SnWO3 [R3m, no. 160] was studied in r2SCAN+rVV10, where its ρ_calc equals 7.71 g/cm³, its energy relative to the most stable decomposition products equals 157 meV/atom and its E_coh per atom equals 5.83 eV/atom.
Within r2SCAN+rVV10, In2Sn2S5 [Cmc21, no. 36] is found to have a ρ_calc of 4.97 g/cm³, an energy relative to the most stable decomposition products of 67 meV/atom and an E_coh per atom of 3.66 eV/atom.